Calculated properties

At the DFT-r2SCAN level, X1-holmium monosilicate shows a pressure coefficient dω/dp of the highest optical phonon of 7.4 cm-1/GPa, a Grüneisen constant of the highest-frequency vibration of 1.07, a minimum mode Grüneisen parameter γ$_{min}$ (ω ≥ 50 cm-1) of -3.0 and an elastic bulk modulus of 152 GPa.

At the DFT-r2SCAN level, genthelvite (Zn$_4$Be$_3$Si$_3$O$_{12}$S) (remark: signs depend on the cell's orientation) shows a piezoelectric stress coefficient e$_{14}$ of 0.07 C/m².

According to DFT-r2SCAN, TiGeSi (Cmcm) has an energy below which phonons contribute half of the electrical resistivity at 77 K of 20 meV.

According to r2SCAN with spin–orbit coupling, conduction-band electrons in barium metaniobate (C222$_1$) has an absolute Seebeck coefficient S(T = 300 K) at doping level N = 1e+18 cm⁻³ of -694 μV/K, an absolute Seebeck coefficient S(T = 300 K) at doping level N = 1e+19 cm⁻³ of -496 μV/K, an absolute Seebeck coefficient S(T = 300 K) at doping level N = 1e+20 cm⁻³ of -299 μV/K and an absolute Seebeck coefficient S(T = 300 K) at doping level N = 1e+21 cm⁻³ of -105 μV/K.

According to r2SCAN with spin–orbit coupling, K$_2$NaInAs$_2$ (Ibam) (remark: The undoped crystal's own electrons and holes change the coefficient by 10 μV/K or more up to 10¹⁸ per cm³ at 900 K, and the second set's often at heavier doping and lower temperature too. Those values hang on the gap, and on giving electrons and holes the same relaxation time. r2SCAN usually makes a gap too narrow. HSE06 gives these bands a gap of 1.37 eV) has a ratio of a-axis electrical conductivity to relaxation time at 900 K without doping of 0.0054 ×10¹⁸ per Ω m s, a σ$_{bb}$/τ at zero doping and T = 900 K of 0.0046 ×10¹⁸ per Ω m s and an intrinsic σ/τ along c at 900 K of 0.0057 ×10¹⁸ per Ω m s.

According to r2SCAN+U and HSE06, cobalt orthovanadate (Cmc2$_1$) has a maximum longitudinal piezoelectric coefficient e$_{33}$* of 0.08 C/m², a piezoelectric coefficient d$_{33}$ maximized over crystal orientation of 0.5 pC/N, a largest shear piezoelectric modulus d of 1.2 pC/N, an absolute value of the hydrostatic piezoelectric charge coefficient of 0.3 pC/N, a longitudinal piezoelectric g constant maximised over direction of 5.0 mV m/N and a maximum k_t² of 0.0 %.

At the HSE06 with spin–orbit coupling level, ilmenite-type CuVO$_3$ (R$\bar{3}$) shows a σ/τ (undoped, 900 K) of 0.0046 ×10¹⁸ per Ω m s.

According to r2SCAN with spin–orbit coupling, conduction-band electrons in CaIr$_2$B$_2$ (Fddd) (remark: The undoped crystal's own electrons and holes change the coefficient by 10 μV/K or more up to 10²¹ per cm³ at 300 K, up to 10²¹ at 600 K and up to 10²¹ at 900 K, and the second set's often at heavier doping and lower temperature too. Those values, of which some even have their sign reversed, hang on the overlap, and on giving electrons and holes the same relaxation time. r2SCAN can close a real gap. HSE06 gives these bands no gap) has an absolute Seebeck coefficient S(T = 300 K) at doping level N = 1e+18 cm⁻³ of 11 μV/K, an absolute Seebeck coefficient S(T = 300 K) at doping level N = 1e+19 cm⁻³ of 11 μV/K, an absolute Seebeck coefficient S(T = 300 K) at doping level N = 1e+20 cm⁻³ of 10 μV/K and an absolute Seebeck coefficient S(T = 300 K) at doping level N = 1e+21 cm⁻³ of 8 μV/K.

At the DFT-r2SCAN level, InAl3(BO3)4 (R32) (at 300 K) shows a cubic anharmonic force as a percentage of the harmonic force at classical thermal displacements of 11, a Γ$_{4ph}$ as a percentage of Γ$_{total}$ for heat-carrying phonons of 4 and a wave-like tunneling share of κ$_L$ in percent of 6.

At the DFT-r2SCAN level, 2H delafossite copper indium oxide shows a one-dimensional rms displacement of Cu atoms at 0 K of 0.050 Å, a one-dimensional rms displacement of In atoms at 0 K of 0.034 Å and a one-dimensional rms displacement of O atoms at 0 K of 0.053 Å.

According to HSE06 with spin–orbit coupling, GeAsTe$_3$ (P$\bar{3}$1m) has a ratio of a-axis electrical conductivity to relaxation time at room temperature without doping of 0.00011 ×10¹⁸ per Ω m s, a ratio of a-axis electrical conductivity to relaxation time at 600 K without doping of 0.045 ×10¹⁸ per Ω m s, a ratio of a-axis electrical conductivity to relaxation time at 900 K without doping of 0.42 ×10¹⁸ per Ω m s, an intrinsic σ/τ along c at room temperature of 3.8e-05 ×10¹⁸ per Ω m s, an intrinsic σ/τ along c at 600 K of 0.020 ×10¹⁸ per Ω m s and an intrinsic σ/τ along c at 900 K of 0.23 ×10¹⁸ per Ω m s.

According to r2SCAN+rVV10, ordered Ba$_{0.5}$Ca$_{0.5}$As (P$\bar{6}$m2) has an E$_{form}$ of -1.3 eV/atom.

At the r2SCAN+rVV10 level, AlPSe (C2/m) (at 600 K) shows a median group velocity of heat-carrying phonons along the direction of lowest thermal conductivity of 1.2 km s⁻¹ and a median lifetime of heat-carrying phonons along the direction of lowest thermal conductivity of 14 ps.

At the r2SCAN+rVV10 level, wurtzite GaSb (P63mc) shows an excess energy of the non-polar reference phase over the polar crystal of 317 meV atom⁻¹.

According to DFT-r2SCAN, KZnBe$_3$F$_9$ (P$\bar{6}$c2) has a K-projected ⟨ω$_{ph}$⟩ of 112 1/cm, a Zn-projected ⟨ω$_{ph}$⟩ of 191 1/cm, a Be-projected ⟨ω$_{ph}$⟩ of 715 1/cm and a F-projected ⟨ω$_{ph}$⟩ of 316 1/cm.

According to r2SCAN+rVV10, CsBeCrSe$_3$ (Cmcm) (evaluated at temperature T = 300 K) has an intragranular κ$_{lat}$ along the a axis (grain size 100 nm) of 4.6 W/(m·K), a lattice thermal conductivity along the b axis within a single 100 nm grain of 0.69 W/(m·K) and a κ$_L$ along c in a single 100 nm grain of 2.1 W/(m·K).